DFT results

crystal	system	theory	remark	calculated reaction energy of the conversion reaction [eV]
adsorbate-free rutile-type TiO2(110)	reaction Ti* + 2 BBr3(g) → [2 B in Ti's place, with 2 Br adsorbed]* + TiBr4(g) at a top Ti atom (originally bonded to 5 O), 1.15 nm² cell	HSE06-D3(BJ)//r2SCAN+rVV10	not checked against measurements; sensitive to the slab's thickness	-3.67
adsorbate-free m-HfO2(-111)	reaction Hf* + ZrCl4(g) → [1 Zr in Hf's place]* + HfCl4(g) at a top Hf atom (originally bonded to 6 O), 1.31 nm² cell	r2SCAN+rVV10	not checked against measurements	0.02
bare wurtzite ZnO(10-10)	reaction Zn* + Al(CH3)3(g) → [1 Al in Zn's place, with 1 CH3 adsorbed]* + Zn(CH3)2(g) at a top Zn atom (originally bonded to 3 O), 1.34 nm² cell	ωB97M-V//r2SCAN+rVV10	not checked against measurements	-2.82
bare beta-Ga2O3(010)	reaction Ga* + WF6(g) → [1 W in Ga's place, with 3 F adsorbed]* + GaF3(g) at a top Ga atom (originally bonded to 3 O), 1.37 nm² cell	rev-vdW-DF2//r2SCAN+rVV10	not checked against measurements; the surface is metastable, as it has a lower form	-2.75
clean Cu2O(111) surface	reaction Cu* + SiCl4(g) → [1 Si in Cu's place, with 3 Cl adsorbed]* + CuCl(g) at a top Cu atom (originally bonded to 1 O), 1.24 nm² cell	RPBE//r2SCAN+rVV10	not checked against measurements	-2.41
clean Cr2O3(01-12) surface	reaction Cr* + SiCl4(g) → [1 Si in Cr's place, with 1 Cl adsorbed]* + CrCl3(g) at a top Cr atom (originally bonded to 5 O), 1.32 nm² cell	r2SCAN+rVV10	not checked against measurements	0.43
bare rutile SnO2(110)	reaction Sn* + TiCl4(g) → [1 Ti in Sn's place]* + SnCl4(g) at a top Sn atom (originally bonded to 5 O), 1.29 nm² cell	rev-vdW-DF2//r2SCAN+rVV10	not checked against measurements; sensitive to the slab's thickness	-0.74
bare amorphous Al2O3	reaction Al* + WCl6(g) → [1 W in Al's place, with 3 Cl adsorbed]* + AlCl3(g) at a top Al atom (originally bonded to 3 O), 1.11 nm² cell	ωB97M-V//r2SCAN+rVV10	not checked against measurements; one patch of a glass that a learned potential made	-3.06
clean CoO(100) surface	reaction Co* + WF6(g) → [1 W in Co's place, with 4 F adsorbed]* + CoF2(g) at a top Co atom (originally bonded to 5 O), 1.42 nm² cell	r2SCAN+rVV10	not checked against measurements; the new atom lies far from the old one's site	-0.16
clean Y2O3(111) surface of the bixbyite phase	reaction Y* + AlCl3(g) → [1 Al in Y's place]* + YCl3(g) at a top Y atom (originally bonded to 5 O), 1.94 nm² cell	RPBE//r2SCAN+rVV10	not checked against measurements	0.38
bare CaO(100)	reaction Ca* + BCl3(g) → [1 B in Ca's place, with 1 Cl adsorbed]* + CaCl2(g) at a top Ca atom (originally bonded to 5 O), 1.37 nm² cell	r2SCAN+rVV10	not checked against measurements	-1.20
clean In2O3(111) surface of the bixbyite phase	reaction In* + TaF5(g) → [1 Ta in In's place, with 2 F adsorbed]* + InF3(g) at a top In atom (originally bonded to 5 O), 1.78 nm² cell	HSE06-D3(BJ)//r2SCAN+rVV10	not checked against measurements	0.39
clean MgO(100) surface	reaction Mg* + TaCl5(g) → [1 Ta in Mg's place, with 3 Cl adsorbed]* + MgCl2(g) at a top Mg atom (originally bonded to 5 O), 1.41 nm² cell	r2SCAN+rVV10	not checked against measurements	-1.65
a-SiO2 carrying 1.4 free OH nm⁻²	reaction Si* + TaF5(g) → [1 Ta in Si's place, with 1 F adsorbed]* + SiF4(g) at a top Si atom (originally bonded to 4 O), 1.45 nm² cell	r2SCAN+rVV10	not checked against measurements; one patch of a glass that a learned potential made; the site is in a strained three-membered ring; the surface is metastable, as it has a lower form	-1.25
bare monoclinic ZrO2(-111)	reaction Zr* + WF6(g) → [1 W in Zr's place, with 2 F adsorbed]* + ZrF4(g) at a top Zr atom (originally bonded to 6 O), 1.33 nm² cell	RPBE//r2SCAN+rVV10	not checked against measurements	-1.61
clean (0001)-oriented surface of La2O3 in the hexagonal phase	reaction La* + SnCl4(g) → [1 Sn in La's place, with 1 Cl adsorbed]* + LaCl3(g) at a top La atom (originally bonded to 6 O), 1.20 nm² cell	ωB97M-V//r2SCAN+rVV10	not checked against measurements	0.58
bare α-Fe2O3(01-12)	reaction Fe* + TiCl4(g) → [1 Ti in Fe's place, with 1 Cl adsorbed]* + FeCl3(g) at a top Fe atom (originally bonded to 5 O), 1.35 nm² cell	RPBE//r2SCAN+rVV10	not checked against measurements	-0.44
clean Sc2O3(111) surface of the bixbyite phase	reaction Sc* + TiCl4(g) → [1 Ti in Sc's place, with 1 Cl adsorbed]* + ScCl3(g) at a top Sc atom (originally bonded to 5 O), 1.67 nm² cell	rev-vdW-DF2//r2SCAN+rVV10	not checked against measurements	-0.70